Computed values

With RPBE ΔSCF on r2SCAN+rVV10 geometries, we obtain for a Cl atom (in Cl3Si; bonded to Si, and to Ru of the surface; one of 2 alike) of reacted SiCl4 (split into Cl3Si (on Ru) and Cl (on Ru)) on bare Ru(0001) slab (coverage 0.99 per nm²) (remark: not checked against measurements; other products may be lower) a Cl 2p3/2 binding energy shift relative to Cl bonded to Si in gas-phase SiCl4 (work function of the adsorbate-free surface added) of -2.58 eV.